DFT results

ZrNb2C2 (010) in Immm, no. 71 / r2SCAN / electron work function 3.68 eV
Mn3AlC in Pm-3m, no. 221 / r²SCAN, Reuss's bound at 300 K / r2SCAN Reuss-averaged bulk modulus at 300 K 112.9 GPa
Sc5CO5 in C2/m, no. 12 / r2SCAN / ρ(300 K) 24.1 μΩ·cm
Ce2PtGa in Amm2, no. 38 / r2SCAN / total magnetic moment per atom 0.00 μ_B/atom
LiGe3SbTe5 in R3m, no. 160, temperature: 600, doping: 19 / r2SCAN / complexity factor at 600 K under 10¹⁹ cm⁻³ electron doping 0.9 / ratio of the maximum n-type power factor along the best axis to the worst-axis power factor at the same carrier concentration and 600 K 2.9 / Fermi surface complexity factor at a hole concentration of 10¹⁹ cm⁻³ and 600 K 2.5 / p-type PF_best/PF_worst at 600 K and the optimal doping for the best axis 1.8 / dual-sign Seebeck coefficient at 600 K 0.0 μV K⁻¹
Sr3Al2O6 in I4/mmm, no. 139 / r2SCAN / computed band gap E_g 2.63 eV [measured: Sr3Al2O6 (Pa-3): band gap 6.3 eV]
NaScGe2O6 pyroxene / G0W0 with spin-orbit coupling / computed band gap E_g 6.68 eV
triclinic RuP4 / HSE06 / computed minimum direct energy gap 2.13 eV [measured: band gap 0.64 eV (h, triclinic, powder, 400 to 550 K, thermal gap, twice the resistivity activation energy, resistivity vs temperature)]
Hf3ZrO (-111) in P-1, no. 2 / r2SCAN / E_surf 2.07 J/m^2
rhombohedral MoS2 / HSE06 / computed minimum direct energy gap 2.14 eV / computed E_g (with SOC) 1.39 eV
W2AlSi3 in P4mm, no. 99 / r2SCAN / shear elastic modulus 158 GPa / modulus of elasticity 381 GPa
Ba2YGaTe5 in Cmc21, no. 36 / a fit to the RPA's screening (on r²SCAN's bands) / range-separation parameter 1.16 Å⁻¹
Al2Si2O7 in C2/c, no. 15 / derived from AMSET without the carriers' screening of phonons (r²SCAN's bands fitted to HSE06's, with spin-orbit coupling), and from the phonons' Boltzmann equation (r²SCAN) / peak p-type ZT at 600 K with the lattice thermal conductivity scaled from 300 K 0.0095
CaMg2P2 in P-3m1 / r²SCAN+rVV10 / mass density 2.34 g/cc / energy relative to competing phases -113 meV per atom / cohesive energy (E_coh) 3.73 eV per atom
BaGeTeO6 in P312, no. 149, temperature: 300 / HSE06 / lattice thermal conductivity along the most conductive direction at 300 K from the Boltzmann transport equation with HSE06 9.96 W m⁻¹ K⁻¹ / mean phonon thermal conductivity κ_ph at 300 K for isotopically pure material (Boltzmann transport, HSE06) 8.20 W m⁻¹ K⁻¹ / four-phonon scattering fraction for heat-carrying phonons at 300 K (BTE, HSE06) 6.0 % / cutoff MFP giving half of the total lattice thermal conductivity at 300 K by the BTE with the HSE06 hybrid functional 23.8 nm / HSE06 lattice thermal conductivity in the a direction at 300 K from the phonon BTE 9.96 W m⁻¹ K⁻¹ / HSE06-BTE κ_l ∥ b at 300 K 9.96 W m⁻¹ K⁻¹
ordered SrGa1.5Al0.5 in P-6m2, no. 187 / r2SCAN / shear elastic modulus 35 GPa / modulus of elasticity 84 GPa
Y2MgSn2 in P4/mbm / G0W0@HSE06 with spin-orbit coupling / signed inversion gap at the G0W0 level (negative when bands are inverted) -0.70 eV / energy margin of the topological classification (G0W0) 0.02 eV
CaNiRuB2 in I-4m2, no. 119 / r2SCAN / shear elastic modulus 72 GPa / modulus of elasticity 173 GPa
FeNiAl5 in Amm2, no. 38 / r2SCAN / shear elastic modulus 84 GPa / modulus of elasticity 207 GPa
CuIn5Te8 in C2, (11-2) surface / r²SCAN+rVV10 / E_surf 0.54 J/m^2
monoclinic N2O4 in P21/c, no. 14 / HSE06 with spin-orbit coupling / valley splitting energy at the top of the valence band with the HSE06 hybrid functional 0.000 meV / relative weight of the Rashba component in the HSE06 conduction-band-edge spin texture 0.00 % / Rashba character of the spin texture around the valence band maximum in HSE06 0.00 %
4Hc-TaSe2 in P63mc / vdW-DF3-opt2 / ΔH_f -0.82 eV per atom
Mn8Rh (332) in I4/mmm, no. 139 / r2SCAN / E_surf 1.89 J/m^2
Ba2InTaO6 in Fm-3m / r2SCAN / highest directional κ_L at 300 K (r2SCAN) 6.65 W m⁻¹ K⁻¹
Heusler Rh2MnSn / r²SCAN, from the optical spectrum / ω_p,intra 4.85 eV
X2-Sc2SiO5 in C2/c, no. 15 / r2SCAN / computed band gap E_g 5.08 eV
SrP6N12H4 in Fmm2 / HSE06 / computed minimum direct energy gap 6.32 eV
YGa3N4 (31-3) in Cm, no. 8 / r2SCAN / E_surf 1.17 J/m^2
Sr2MnSbO6 in I4/m / r²SCAN+U / shear elastic modulus 78 GPa / modulus of elasticity 200 GPa
Ca5Cu2N4 in P4/ncc, no. 130 / r²SCAN+rVV10 with the gap of HSE06, with independent particles / k_film(193 nm) 1.06 / film RI at 193 nm 1.82
In2Te2S in Cc, temperature: 600, bands: hse06, carriers: holes, doping: 19 / strained cells' stresses (r²SCAN+rVV10) / P-wave modulus (AMSET input) 39 GPa
SrNd2Al2O7 in I4/mmm, no. 139 / HSE06 (remark: 4f levels left out) / computed minimum direct energy gap 5.11 eV